First-principles data

PBEsol run on double perovskite NaLa2TaO6, -0.8% biaxial strain in the (010) plane finished: lowest optical phonon at the zone centre (negative if imaginary) = 60.42 cm⁻¹, mean electronic relative permittivity = 4.576, long-wavelength refractive index (mean over directions) = 2.139
PET-OMat-S (machine-learned potential) run on Ga4C3 [R-3m, rhombohedral] finished: lowest optical phonon at the zone centre (negative if imaginary) = 91.20 cm⁻¹
PBEsol run on CsLiSnBr4Cl2 [C2, monoclinic], -2% biaxial strain in the (001) plane finished: lowest optical phonon at the zone centre (negative if imaginary) = 29.78 cm⁻¹
HISS+SOC run on MoIrGe [F-43m] finished: lowest optical phonon at the zone centre (negative if imaginary) = 211.2 cm⁻¹
r2SCAN run on InGa2BP4 [R3m, rhombohedral], -0.5% biaxial strain in the (0001) plane finished: lowest optical phonon at the zone centre (negative if imaginary) = 53.50 cm⁻¹
PBEsol run on ordered Ta0.125Nb0.875 [P4/mmm, tetragonal], on the lattice of TaW7 finished: lowest optical phonon at the zone centre (negative if imaginary) = 107.7 cm⁻¹
PBEsol run on YNiB2 [Amm2, orthorhombic] finished: lowest optical phonon at the zone centre (negative if imaginary) = 146.4 cm⁻¹
r2SCAN run on Zn6S5Te [Cm, monoclinic], +1% uniaxial strain along [010] finished: lowest optical phonon at the zone centre (negative if imaginary) = 49.52 cm⁻¹
r2SCAN run on Ti2N [P-3m1], +2.4% shear strain between [11-20] and [1-100] finished: lowest optical phonon at the zone centre (negative if imaginary) = 196.6 cm⁻¹
PBEsol run on SrLaAu2P2 [P-3m1], -3.6% uniaxial strain along [11-20] finished: lowest optical phonon at the zone centre (negative if imaginary) = 56.30 cm⁻¹
PBEsol run on TaPd2 [Immm], +3.6% biaxial strain in the (001) plane finished: lowest optical phonon at the zone centre (negative if imaginary) = 101.1 cm⁻¹
HSE12s run on TaSi [I41md, tetragonal] finished: lowest optical phonon at the zone centre (negative if imaginary) = 98.92 cm⁻¹
PET-OMat-S (machine-learned potential) run on TaMo5 [Cmmm, orthorhombic], at 10 GPa finished: lowest optical phonon at the zone centre (negative if imaginary) = 163.4 cm⁻¹
AM05 run on BaSrGa [F-43m, cubic] finished: lowest optical phonon at the zone centre (negative if imaginary) = 90.64 cm⁻¹
MACE-MPA-0 (machine-learned potential) run on Ca3In2O6 [I4/mmm] finished: lowest optical phonon at the zone centre (negative if imaginary) = -155.9 cm⁻¹
r²SCAN+D3(BJ) run on AgBrCl [P21/m, monoclinic], +2% uniaxial strain along [010] finished: lowest optical phonon at the zone centre (negative if imaginary) = 29.24 cm⁻¹
r2SCAN run on Pb2AlTaO6 [Fm-3m], at 6 GPa finished: lowest optical phonon at the zone centre (negative if imaginary) = 55.78 cm⁻¹
r2SCAN run on yavapaiite-type BaHfP2O8, +0.75% uniaxial strain along [001] finished: lowest optical phonon at the zone centre (negative if imaginary) = 44.11 cm⁻¹, mean electronic relative permittivity = 2.823, long-wavelength refractive index (mean over directions) = 1.680
PBEsol run on Ba3B2Ti3O12 [P-62m, hexagonal], -0.8% biaxial strain in the (0001) plane finished: lowest optical phonon at the zone centre (negative if imaginary) = -165.2 cm⁻¹, mean electronic relative permittivity = 5.081, long-wavelength refractive index (mean over directions) = 2.254, birefringence (extraordinary less ordinary index) = 0.191
PBEsol run on VZrCrRu [P4mm], on the lattice of TaZrCrRu finished: lowest optical phonon at the zone centre (negative if imaginary) = 98.18 cm⁻¹
PBEsol run on Sr4YSc7O16 [Pm, monoclinic], at 8 GPa finished: lowest optical phonon at the zone centre (negative if imaginary) = 98.54 cm⁻¹, mean electronic relative permittivity = 4.581, long-wavelength refractive index (mean over directions) = 2.140
SOGGA11 run on NbNi [P4/mmm, tetragonal], on the lattice of VNi finished: lowest optical phonon at the zone centre (negative if imaginary) = 202.0 cm⁻¹
PBEsol run on BaHfTe3 [R-3c, rhombohedral] finished: lowest optical phonon at the zone centre (negative if imaginary) = -51.89 cm⁻¹
rVV10 run on SO3 [P21/c] finished: lowest optical phonon at the zone centre (negative if imaginary) = 47.14 cm⁻¹